First-principles data

Crystal; System; Method; Remark; E_ad (negative = bound) [eV]; ΔE_ads relative to the clean surface (positive = weaker adsorption) [eV]
Ru(C6H6)(chd) adsorbed on Ru(0001) precovered with 3.8 CO per nm²; 1.59 nm² cell, chd: 1,3-cyclohexadiene; rev-vdW-DF2; this method missed its lab check on clean surfaces; -2.03; -0.27